Simulation summary

When CrMnO6Y2 in P2_1/c, No. 14 (at 300 K) is calculated with r²SCAN+U, the lattice thermal conductivity within one 100 nm grain (a) is 4.9 W/(m K), the lattice thermal conductivity within one 100 nm grain (b) is 5.0 W/(m K) and the lattice thermal conductivity within one 100 nm grain (c) is 4.8 W/(m K).
When CoErO3 in Pnma, No. 62 (at 300 K) is calculated with r²SCAN+U, the lattice thermal conductivity within one 100 nm grain (a) is 6.7 W/(m K), the lattice thermal conductivity within one 100 nm grain (b) is 6.3 W/(m K) and the lattice thermal conductivity within one 100 nm grain (c) is 5.8 W/(m K).